Simulation summary

* tetragonal ThOsSi₃ (100) surface [I4mm], 10.5 Å thin film: MS-PBEl density of states within about 0.2 eV of the Fermi level 0.391 states/eV per atom
* Nb₂IrAl₃, (101̄0) surface slab, ≈9-Å-thick layer with the outermost Al substituted by Cu, indices in the ordered crystal's lattice basis: HISS density of states within about 0.2 eV of the Fermi level 0.355 states/eV per atom
* orthorhombic Ag₂GeSbS₄ (010) surface [Pmn2₁], 12.0 Å thin film: r2SCAN+D3(BJ)-ATM density of states within about 0.2 eV of the Fermi level 0.132 states/eV per atom
* CaZnAl, (100) film, about 9 Å thick (on the ordered crystal's own axes): GGA-PBEsol density of states within about 0.2 eV of the Fermi level 0.653 states/eV per atom
* PtAu3, (11-20) film, about 7 Å thick ({110} on the underlying cubic axes), with Li for the outermost Au: GGA-PBEsol (remark: doubtful) density of states within about 0.2 eV of the Fermi level 0.427 states/eV per atom
* TiWO3 [C2/m], (100) surface, 10.4 Å film: HSE density of states within about 0.2 eV of the Fermi level 0.236 states/eV per atom
* monoclinic RbCo₃O₆ (010) surface [C2/m], 16.8 Å thin film: WC density of states within about 0.2 eV of the Fermi level 0.580 states/eV per atom, spin polarisation near the Fermi level -72.45 %, largest spin moment on one atom 1.866 μB
* orthorhombic ScPtAl (001) surface [Pnma], 3.8 Å thin film: HSE density of states within about 0.2 eV of the Fermi level 0.512 states/eV per atom
* rhombohedral BaSr₂Mg₂In₂ (112̄0) surface [R3̄m], 13.0 Å thin film: HSE density of states within about 0.2 eV of the Fermi level 0.548 states/eV per atom
* Au₃In, (001) surface slab, thickness ~10 Å, Sn replacing the outermost In atoms: GGA-PBEsol (remark: doubtful) density of states within about 0.2 eV of the Fermi level 0.284 states/eV per atom
* tetragonal La₃Cu (110) surface [P4/mmm], 7.7 Å thin film: r²SCAN (remark: doubtful) density of states within about 0.2 eV of the Fermi level 1.379 states/eV per atom
* ZrAu₂, (100) surface slab, ~7 Å thick: BLYP density of states within about 0.2 eV of the Fermi level 0.943 states/eV per atom
* Sc2Ag3Ga2 [Cmmm], (100) surface, 10.3 Å film: HSE density of states within about 0.2 eV of the Fermi level 0.459 states/eV per atom
* rhombohedral Nb₃W (0001) surface [R3̄m], 5.6 Å thin film: SCAN+rVV10 (remark: doubtful) density of states within about 0.2 eV of the Fermi level 0.904 states/eV per atom
* tetragonal CoPt₃ (100) surface [I4/mmm], 7.6 Å thin film: BEEF-vdW density of states within about 0.2 eV of the Fermi level 1.347 states/eV per atom, spin polarisation near the Fermi level -45.12 %, largest spin moment on one atom 2.085 μB
* tetragonal YGe (001) surface [I4₁/amd], 10.6 Å thin film: GGA-PBEsol density of states within about 0.2 eV of the Fermi level 0.751 states/eV per atom
* Mg4Au3In [R-3m]: GGA-PBEsol density of states within about 0.2 eV of the Fermi level 0.279 states/eV per atom
* monoclinic PtGeSb (001) surface [P2₁/c], 8.8 Å thin film: HSE density of states within about 0.2 eV of the Fermi level 0.379 states/eV per atom
* tetragonal Ti₂NbCN₂ (100) surface [I4mm], 7.6 Å thin film: r²SCAN density of states within about 0.2 eV of the Fermi level 0.395 states/eV per atom
* BaPd2Ga [R-3m]: SOGGA density of states within about 0.2 eV of the Fermi level 0.487 states/eV per atom, mean Fermi velocity 5.074 10⁵ m/s
* tetragonal Pt₃AgGa₂ [P4/mmm]: r²SCAN density of states within about 0.2 eV of the Fermi level 0.337 states/eV per atom
* tetragonal ordered LaP₀.₅As₀.₅ (110) surface [P4/mmm], 9.1 Å thin film: WC density of states within about 0.2 eV of the Fermi level 0.055 states/eV per atom
* orthorhombic RhPtGe₂ (010) surface [Pmn2₁], 16.6 Å thin film: r²SCAN density of states within about 0.2 eV of the Fermi level 0.397 states/eV per atom
* YZr2N3 [I4/mmm]: optB86b-vdW density of states within about 0.2 eV of the Fermi level 0.274 states/eV per atom
* ordered Ba₀.₅Sr₀.₅Au₂, (100) surface slab, t_film ≈ 7 Å, surface ∥ parent {11-20}_hex, Ni replacing the outermost Au: r²SCAN density of states within about 0.2 eV of the Fermi level 0.655 states/eV per atom, spin polarisation near the Fermi level -43.74 %, largest spin moment on one atom 0.747 μB
* orthorhombic BaCu₂Si (010) surface [Pmmn], 13.1 Å thin film: HSEsol+SOC density of states within about 0.2 eV of the Fermi level 0.249 states/eV per atom
* Ta5W4Zn, (101) film, about 13 Å thick ({510} on the underlying cubic axes): vdW-DF3-opt2 density of states within about 0.2 eV of the Fermi level 0.688 states/eV per atom
* tetragonal Ti₄TaRu₅ (101) surface [P4/mmm], 12.0 Å thin film: HISS (remark: doubtful) density of states within about 0.2 eV of the Fermi level 0.294 states/eV per atom
* hexagonal BaRh₂In (101̄0) surface [P6₃/mmc], 4.0 Å thin film: BEEF-vdW (remark: doubtful) density of states within about 0.2 eV of the Fermi level 1.300 states/eV per atom
* monoclinic TiV₅ (110) surface [C2/m], 10.9 Å thin film: r²SCAN density of states within about 0.2 eV of the Fermi level 1.336 states/eV per atom
* orthorhombic Ag₂GeTe₃ [Imm2]: GGA-PBEsol density of states within about 0.2 eV of the Fermi level 0.208 states/eV per atom, shear modulus (Hill average) 13.66 GPa, Young's modulus (Hill average) 37.49 GPa, Poisson's ratio (Hill average) 0.372, longitudinal speed of sound in a polycrystal 3.305 km/s, transverse speed of sound in a polycrystal 1.494 km/s
* CaAuIn [Pnma], (100) surface, 7.3 Å film: WC density of states within about 0.2 eV of the Fermi level 0.631 states/eV per atom